DFT results

* Sc2Mn2CSi2 [#139], neutral Sc self-interstitial, 35-atom cell, μi = μi(pure element): SOGGA11 (remark: doubtful: it includes the strain energy of another functional's geometry) E_f 4.96 eV
* InGa5Al2P8 [Pm], neutral In-on-Ga antisite (site 4 of 5), 32-atom cell, from the pure elements: r2SCAN E_f 0.52 eV
* HgZn2SSe2 [#119], neutral S self-interstitial, 30-atom cell, μi = μi(pure element): WC (remark: doubtful: it includes the strain energy of another functional's geometry) E_f 1.09 eV
* AuCu2Sn3 [#167], neutral Cu-site vacancy, 24-atom cell, μi = μi(pure element): HSE06 (remark: doubtful: it includes the strain energy of another functional's geometry) E_f 0.45 eV
* Mg6CdZnO8 [#65], neutral O-site vacancy (next to 2 Cd, 2 Mg and 2 Zn), 32-atom cell, μi = μi(pure element): SevenNet-0 (machine-learned potential) E_f 3.95 eV
* Ba3CaFe2O9 [P-3m1], neutral Ca-on-Ba antisite (site 1 of 2), 30-atom cell, from the pure elements: r2SCAN E_f 0.50 eV
* InGa5As4Sb2 [P3m1], neutral Ga vacancy (site 2 of 5), 36-atom cell, from the pure elements: PET-OMat-S+D3(BJ) (machine-learned potential) E_f 1.73 eV
* Pd2SnSe3 [#147], neutral Se-site vacancy, 36-atom cell, μi = μi(pure element): PBEsol E_f 1.55 eV
* Ba3Nb4O12 [#229], neutral O-site vacancy, 38-atom cell, μi = μi(pure element): SevenNet-l3i5 (machine-learned potential) E_f 5.55 eV
* MnAu7 [#139], neutral Au-site vacancy (site 2 of 3), Au-rich limit, 32-atom supercell: r2SCAN (remark: doubtful: it includes the strain energy of another functional's geometry) E_f 0.31 eV
* LaZnSbO [#166], neutral O-site vacancy, 32-atom cell, μi = μi(pure element): SevenNet-0+D3(BJ) (machine-learned potential) E_f 5.56 eV
* α2-trititanium aluminide, neutral Al-site vacancy, Al-rich limit, 24-atom supercell: TPSS (remark: doubtful: it includes the strain energy of another functional's geometry) E_f 4.10 eV